A (11-20) slab of rhombohedral Ti3VCN3 in R3m, rhombohedral (5.9 Å film) was studied in r²SCAN+D3(BJ), where its work function equals 3.50 eV.
Within DFT (PBEsol), the (001) surface of NpB12 in Fm-3m (7.4 Å film) is found to have a work function of 5.17 eV.